Simulation summary

rev-vdW-DF2 predicts that CCO(ads) → C2(ads) + O(ads) on the Rh(100) surface (remark: this method missed its lab check) has an activation barrier relative to the adsorbed reactant of 2.53 eV.

r²SCAN+rVV10//rev-vdW-DF2 gives the reaction Co(CH3CH(CH3)NCHCNCH(CH3)CH3)* → Co* + CH3CH(CH3)NCHCNCH(CH3)CH3* on Co/Si-terminated CoSi2(110) (remark: the same calculation in rev-vdW-DF2 missed its lab check; an earlier saddle may be higher) an activation barrier relative to the adsorbed reactant of 0.20 eV.

optB88-vdW//rev-vdW-DF2 gives the reaction AlH(CH3)F* → AlHF* + CH3* on Al/Ru-terminated RuAl(110) (remark: the same calculation in rev-vdW-DF2 missed its lab check; only an estimate, as no saddle converged) an activation barrier relative to the adsorbed reactant of 0.19 eV and a transition-state level on the energy profile, with the gas-phase reactant as zero of -2.53 eV.

optB88-vdW//rev-vdW-DF2 predicts that the transfer of one iodine atom from AlI3* to the surface, leaving AlI2*, on Cl-modified CoAl(110) (Al/Co-terminated, 6.6 preadsorbed Cl/nm²) (simulation cell of 0.91 nm² in the surface plane) (remark: the same calculation in rev-vdW-DF2 missed its lab check on clean surfaces' barriers; the layer rearranges into a higher form than its reference, and a lower one may exist; the saddle has no imaginary mode on a rigid slab) has an activation barrier relative to the adsorbed reactant of 0.75 eV.

rev-vdW-DF2 predicts that the reaction Ni(dmap)2* → Ni(dmap)* + dmap* on Ni/Si-terminated NiSi(111) precovered with 7.8 Ni per nm² (1.54 nm² cell, dmap: 1-dimethylamino-2-propoxide) (remark: this method missed its lab check on clean surfaces' barriers; the barrier may be too high, as the path starts above the reactants' lowest state; DFT didn't follow the whole path) has an activation barrier relative to the adsorbed reactant of 0.38 eV and a transition-state level on the energy profile, with the gas-phase reactant as zero of -2.88 eV.

rev-vdW-DF2 gives CCCH2CHC(O)O(ads) → CCCH2CC(O)O(ads) + H(ads) on the Ir(100) surface (remark: this method missed its lab check) an activation barrier relative to the adsorbed reactant of 0.52 eV.

RPBE//rev-vdW-DF2 gives the reaction CH* → C* + H* on Si-terminated tetragonal WSi2(112) precovered with 12.1 O per nm² (1.24 nm² cell) (remark: the surface itself rearranges; the layer rearranges into a higher form than its reference, and a lower one may exist; may include a further rebuilding of the surface) an activation barrier relative to the adsorbed reactant of 0.86 eV, a reverse activation barrier from the separately adsorbed products of 0.22 eV and a ΔΔE_TS (covered − clean, each vs. gas phase) of -0.15 eV.

rev-vdW-DF2 predicts that the reaction Co(iPr-amd)2* → Co(CH3CH(CH2)NC(CH3)NCH(CH3)CH3)(iPr-amd)* + H* on Co/Si-terminated CoSi(100) precovered with 10.2 H per nm² (1.56 nm² cell, iPr-amd: N,N'-diisopropylacetamidinate) (remark: this method missed its lab check on clean surfaces' barriers; close to its periodic image, so may depend on the cell's size) has an activation barrier relative to the adsorbed reactant of 0.77 eV.